Within r²SCAN, monoclinic CaSr5O6 (space group C2/m) ((010)-plane biaxial strain: -3%) is found to have a mean atomic volume of 16.0 A^3/atom.
Within PET-OMat-S (machine-learned potential), tolbachite (CuCl2) (remark: doubtful: it includes the strain energy of another functional's geometry) is found to have a ΔE_f of -0.68 eV per atom. Experimentally, it has a formation enthalpy of -224 kJ/mol, or -0.774 eV/atom (298 K).
orthorhombic Bi2TeO6 (space group Aea2) ((001)-plane biaxial strain: -1.5%) was studied in HSE06, where its calculated electronic band gap equals 2.84 eV.
titanite-type CaGe2O5 (space group C2/c) (+1.8% [100]/[010] shear strain) was studied in PET-MAD-S 1.6 (machine-learned potential), where its total energy per atom referenced to zero strain equals 0.665 meV/atom and its σ_shear equals 1.043 GPa.
Within EAM (force field), orthorhombic Cu5Ag6Co (space group Immm) is found to have a bulk modulus B of 120 GPa.
Within mTASK, monoclinic Tl2Te5 (space group C2/m) is found to have a calculated electronic band gap of 0.00 eV.
orthorhombic Ni2Co2Hf3Si5 (space group Pmm2) (P = 8 GPa) was studied in r²SCAN, where its calculated electronic band gap equals 0.00 eV.
Within PBEsol, Sr6CSeCl6 (space group P4/mmm) (on the lattice of Sr6CTeCl6) is found to have a bulk modulus B of 29 GPa.
cubic GaFeRuCr (space group F-43m) was studied in PET-OMat-S (machine-learned potential), where its ΔE_f equals -0.05 eV per atom.
tetragonal NiCaO (space group P42/mmc) was studied in LDA, where its calculated electronic band gap equals 0.00 eV.
tetragonal In2Au4Ca (space group I4/mmm) was studied in r²SCAN, where its mean atomic volume equals 20.8 A^3/atom.
rhombohedral ZrRe3S4Te4 (space group R3m) was studied in r²SCAN, where its lattice constant a equals 7.043 Å, its length of lattice vector c equals 19.60 Å, its D_calc equals 7.624 g/cm³ and its average nearest-neighbor distance equals 2.504 Å.